DFT results

Ni-Co-Cu compound Ni<sub>2</sub>Co<sub>5</sub>Cu in Cmmm, on the lattice of Pt2Co5Cu
functional: DFT-HSE06
calculated band gap: 0.00 eV

CsSrBiBr<sub>6</sub> (cesium strontium bismuth bromide) in P-31c
functional: DFT-HSE06
calculated band gap: 4.67 eV

Ni-In-Sn compound Ni<sub>3</sub>InSn<sub>2</sub> in P6/mmm
functional: DFT-HSE06
calculated band gap: 0.00 eV

Hf2Pt2S3Se5 in P3m1, at 2 GPa
functional: HSE12s
calculated band gap: 0.41 eV